Calculations on Ca$_3$Si$_2$P$_4$ [P2$_1$/c] with HSE06 + spin-orbit coupling yield an undoped thermopower S at 900 K with relaxation time inversely proportional to the DOS of 109 μV K⁻¹. Calculations on NiP$_2$O$_7$ [P2$_1$] with r2SCAN+U (remark: signs depend on the cell's orientation) yield a piezo coefficient d14 of 0.8 pC/N, a piezo coefficient d16 of 2.0 pC/N, a piezo coefficient d21 of -0.8 pC/N, a piezo coefficient d22 of -4.1 pC/N, a piezo coefficient d23 of 5.7 pC/N and a piezo coefficient d25 of -3.6 pC/N. Calculations on n-type carriers in Mo$_2$WTe$_2$Se$_4$ [P3m1] with HSE06 + spin-orbit coupling yield a Seebeck coefficient S at T = 600 K and doping concentration 1e+18 cm⁻³ of -405 μV K⁻¹, a Seebeck coefficient S at T = 600 K and doping concentration 1e+19 cm⁻³ of -222 μV K⁻¹, a Seebeck coefficient S at T = 600 K and doping concentration 1e+20 cm⁻³ of -113 μV K⁻¹ and a Seebeck coefficient S at T = 600 K and doping concentration 1e+21 cm⁻³ of -81 μV K⁻¹. With r2SCAN+U, we obtain for Mn(SeO3)2 [P21/c] (at 600 K) a median group velocity of heat-carrying phonons along the direction of lowest thermal conductivity of 1.8 km/s and a median τ of heat-carrying phonons along the direction of lowest κ of 11 ps. Calculations on RuO$_5$S [C2/c] with r²SCAN (remark: without LO-TO splitting) yield a highest phonon wavenumber at q = 0 (without LO–TO splitting) of 1138 cm-1. Calculations on holes in BaIn2 [Imma] with HSE06 + spin-orbit coupling yield a Seebeck coefficient S at T = 900 K and doping concentration 1e+18 cm⁻³ of 4 μV K⁻¹, a Seebeck coefficient S at T = 900 K and doping concentration 1e+19 cm⁻³ of 4 μV K⁻¹, a Seebeck coefficient S at T = 900 K and doping concentration 1e+20 cm⁻³ of 5 μV K⁻¹ and a Seebeck coefficient S at T = 900 K and doping concentration 1e+21 cm⁻³ of 19 μV K⁻¹. Calculations on RuOF$_3$ [P2$_1$2$_1$2$_1$] with r2SCAN and HSE06 yield a stiffness matrix element C$_{44}$ of 44.5 GPa, a stiffness matrix element C$_{55}$ of 54.6 GPa and a stiffness matrix element C$_{66}$ of 35.2 GPa. With HSE06 + spin-orbit coupling, we obtain for free holes in W$_4$Sr$_7$O$_{19}$ [C2/m] (remark: The holes are so heavy that they may hop rather than move in bands, which the calculation assumes) a Seebeck coefficient S at T = 600 K and doping concentration 1e+18 cm⁻³ of 828 μV K⁻¹, a Seebeck coefficient S at T = 600 K and doping concentration 1e+19 cm⁻³ of 630 μV K⁻¹, a Seebeck coefficient S at T = 600 K and doping concentration 1e+20 cm⁻³ of 432 μV K⁻¹ and a Seebeck coefficient S at T = 600 K and doping concentration 1e+21 cm⁻³ of 234 μV K⁻¹.